Task: estimate the rev-vdW-DF2 result for atomic I adsorbed on Al/Ni-terminated NiAl(110) precovered with 4.3 I per nm² (0.94 nm² cell).
Answer: Bader charge on the adsorbate (net) -0.40 e, adsorption-induced work function change 0.18 eV and ω_max of the adsorbate (harmonic) 108 1/cm

Q: What does r2SCAN+rVV10 give for methoxo(methyl)bis(methylcyclopentadienyl)hafnium adsorbed on a full inhibitor layer of bis(dimethylamino)dimethylsilane (bound by SiMe2(NMe2)2 → SiC6H17N2* + ½ H2; 1.9 per nm²), less one molecule per cell, on clean Ru(0001) (A = 1.57 nm² per cell)?
A: The nearest-neighbour distance from the molecule's C to surface Ru is 2.29 Å, the Δz of the precursor's Hf from the undisturbed layer's top heavy atom, positive above it is -0.2 Å and the Bader charge of the adsorbate is -0.21 e.